Simulation summary

Formula; Space group; Method; Remark; Calculated band gap [eV]
PrPdSn; Pnma; PBE; 4f levels left out; 0.00
FeHf2Ta3O13; Cm; PBE; -; 1.35
Cs2NiPdCl6; Fm-3m; r2SCAN+U; -; 0.61
RaAs2O6; Fd-3m; r²SCAN; -; 1.78